Within HSE06, a Cd atom occupying a Si lattice site in zinc-blende Si0.5Ge0.5 (space group F-43m) (an ordered alloy, charge 0, spin 1, about C3v symmetry, nucleus: Ge with 3 Si at 2.37 Å and 1 Cd at 2.50 Å, 4.21 Å from the atom with the most spin) (remark: the ground state is unsure; probably depends on the cell's size; rough, as it's sensitive to the k-mesh; the isotropic part lacks core polarization) is found to have a ⁷³Ge A-tensor principal component with the smallest absolute value of 4.46 MHz, an intermediate-magnitude principal value of the ⁷³Ge hyperfine tensor of 4.46 MHz and a principal component of A(⁷³Ge) with the largest absolute value of 5.54 MHz.
The C–vacancy pair in diamond-cubic Ge (space group Fd-3m) (at the measured lattice, charge -2, spin 1, about Cs symmetry, nucleus: Ge with 4 Ge at 2.44 to 2.48 Å, 3.55 Å from the atom with the most spin, mean of 2 alike) was studied in HSE06 (remark: the isotropic part lacks core polarization), where its ⁷³Ge A-tensor principal component with the smallest absolute value equals -5.90 MHz, its intermediate-magnitude principal value of the ⁷³Ge hyperfine tensor equals -6.03 MHz and its principal component of A(⁷³Ge) with the largest absolute value equals -10.3 MHz.
Fe on Ge's site in rutile GeO2 (space group P42/mnm) (charge +1, spin 3/2, about D2h symmetry, nucleus: Ge with 6 O at 1.86 to 1.90 Å, 2.89 Å from the atom with the most spin, mean of 2 alike) was studied in HSE06 (remark: the isotropic part lacks core polarization), where its ⁷³Ge A-tensor principal component with the smallest absolute value equals -4.05 MHz, its intermediate-magnitude principal value of the ⁷³Ge hyperfine tensor equals -4.05 MHz and its principal component of A(⁷³Ge) with the largest absolute value equals -4.98 MHz.
Within HSE06, an O self-interstitial neighboring a Ge atom occupying an Y lattice site in bixbyite Y2O3 (charge +2, spin 1/2, on the Y site with 6 O at a mean 2.28 Å, about C1 symmetry, nucleus: Ge with 5 O at 1.80 to 1.97 Å, part of the defect, 3.09 Å from the atom with the most spin) (remark: the isotropic part lacks core polarization) is found to have a ⁷³Ge A-tensor principal component with the smallest absolute value of 1.05 MHz, an intermediate-magnitude principal value of the ⁷³Ge hyperfine tensor of 1.19 MHz and a principal component of A(⁷³Ge) with the largest absolute value of 1.27 MHz.